Calculated properties

Within DFT (LDA), SrCa2AsBr3 [#123] is found to have a hole mass (harmonic mean over directions) of 0.277 m_e, a shear modulus (Hill average) of 24.57 GPa, a Young's modulus (Hill average) of 61.32 GPa, an energy of mixing from Ca3AsBr3 and Sr3AsBr3 in the Pm-3m structure of 19.67 meV/atom, a Poisson's ratio (Hill average) of 0.248 and a longitudinal speed of sound in a polycrystal of 4.330 km/s. Within DFT (PBE), a (100) slab of W5Mo2 [#69] (slab thickness = 7.9 Å) is found to have a work function of 4.21 eV. Within WC, the (10-10) surface of ZrTa2C3 [P-3m1] (11.1 Å film) is found to have a work function of 4.47 eV. Within DFT (PBEsol), a neutral Si interstitial in La2Ti2SiO9 [C2/m] (28-atom cell, from the pure elements) is found to have a formation energy of 2.82 eV.